Calculated properties

Crystal; Symmetry; measured; Functional; Remark; Formation energy from the elements [eV/atom]
Mg2Zn3STe4; R3m; -; r²SCAN+SOC; -; -0.76
cubic CaInLaGa; F-43m, no. 216; -; OFR2; -; -0.53
rhombohedral AlSnSbTe4; R3m, no. 160; -; r²SCAN+rVV10; -; -0.26
hexagonal indium(III) nitride (InN); P-6m2, no. 187; InN (P63mc): formation enthalpy = -4.2 kcal/mol (298 K); LDA; -; 0.40
tetragonal Ti2ZnSi; P4/mmm, no. 123; -; rMS-RPBEl; -; -0.39
orthorhombic K2PdSe2; Cmc2_1, no. 36; -; r²SCAN; -; -1.04
GaBiS2; P2/c; -; LDA; -; -0.55
tetragonal Y2CuZn; P4/mmm, no. 123; -; rMS-RPBEl; -; -0.31
Y2GeSi2; Immm; -; GGA-PBEsol; -; -0.79
tetragonal ZrAu2Zn; P4/mmm, no. 123; -; MACE-MPA-0 (machine-learned potential); -; -0.42
IrRh2Al3; P4/mmm; -; TPSS; -; -1.05
hexagonal Nb4B2SnP; P-6m2, no. 187; -; r²SCAN; -; -0.72
rhombohedral NaIn2BiI6; R3, no. 146; -; optB86b-vdW; doubtful: it includes the strain energy of another functional's geometry; -0.88
tetragonal TaZn2Si; P4/mmm, no. 123; -; r²SCAN; -; -0.03
cubic Au7Zn; Fm-3m, no. 225; -; MS2; -; -0.06
orthorhombic Ta3WCo2; Fmm2, no. 42; -; HSE; -; 0.02
orthorhombic MnFe2; Cmcm, no. 63; -; PET-OMat-S (machine-learned potential); -; 0.01
tetragonal CaLa2Hg3; P4/mmm, no. 123; -; r²SCAN+SOC; -; -0.67
triclinic CdHg5S4Se2; P1, no. 1; -; r²SCAN+D3(BJ); -; -0.36
MgPb4Te2S2Se; C2/m; -; GGA-PBEsol; -; -0.57
cubic MgRuIrGa; F-43m, no. 216; -; PET-OMat-S (machine-learned potential); -; -0.26
trigonal Ga3AlAs4; P3m1, no. 156; -; r²SCAN+D3(BJ); -; -0.47
rhombohedral Pb3CdSnS5; R3m, no. 160; -; HSE; -; -0.53
tetragonal InNi2Sn; P4/mmm, no. 123; -; r²SCAN+rVV10; -; -0.06